r²SCAN gives Y substituting for Hf at the (110) twin boundary in monoclinic HfO2 (substituting on the most compressed Hf site, charge -1, one solute atom per 1.15 nm²) (remark: not checked against measurements; no finite-size charge correction) a segregation energy from a substitutional site in bulk HfO2 (negative if bound) of 0.00 eV.

r2SCAN+rVV10 gives the band of the O-H stretch of hydrogen-bonded OH bonded to Si (one mode per cell) at the reacting site after the step O-H* + Hf(MeCp)2Me(OMe) → O-Hf(MeCp)2Me* + MeOH on α-cristobalite SiO2(101) slab bearing 4.9 single silanols (≡Si-OH) per square nanometer of surface (simulation cell of 1.6 nm²) (remark: such values missed their lab check in r2SCAN+rVV10; the product may have lower forms; rough for a hydrogen-bonded group) an anharmonic wavenumber (Morse estimate) of 3370 cm-1.